Calculated properties

VW4Se10 (R3m) by r2SCAN+rVV10 -> V-projected mean phonon frequency 259 1/cm, W-projected mean phonon frequency 165 1/cm, Se-projected mean phonon frequency 194 1/cm